aqueous [In(C4H5NO4)(H2O)4]⁺, capped trigonal prismatic, singlet, ligand bound by 1 amine N and 2 carboxyl O; ligand, in any protonation state: iminodiacetate / B3LYP-D4/C-PCM with no outer waters / shortest In–ligand bond distance among the carboxyl O donors: 2.186 Å / largest distance from In to a coordinated carboxyl O atom: 2.203 Å / In–N(amine) bond length: 2.328 Å / length of the shortest In–OH₂ bond: 2.272 Å / maximum In–O distance to coordinated water: 2.307 Å
[In(C6H6O7)(H2O)4]+ in aqueous media, pentagonal bipyramidal, singlet, ligand bound by 1 alcohol OH and 2 carboxyl O, protonated at carboxyl O and coordinated alcohol O; ligand, in any protonation state: citrate / B3LYP-D4/C-PCM with no outer waters / shortest In–ligand bond distance among the carboxyl O donors: 2.117 Å / largest distance from In to a coordinated carboxyl O atom: 2.200 Å / bond length from In to the ligand's alcohol OH: 2.355 Å / length of the shortest In–OH₂ bond: 2.218 Å / maximum In–O distance to coordinated water: 2.299 Å